InGaZnO4 (P2/m), (Sn_Ga + V_O) complex, cations ordered, O site, first shell of 1 Ga + 3 In with mean distance 2.15 Å, m_tot = 0 μB at q = +3 and 1 μB at q = +2, metastable (not lowest-energy) state at q = +2 | r2SCAN + one-dimensional multiphonon theory with HSE06 coupling (remark: one charge is never the lowest (negative U); the pair isn't bound at some charges; one vibration describes it poorly; from an extrapolated curve; near or past the s-wave limit, so it only shows fast capture; such values missed their lab check badly, and real capture can be far faster) | direct multiphonon capture cross-section at 300 K (electron capture at charge +3): 2.8e-11 cm²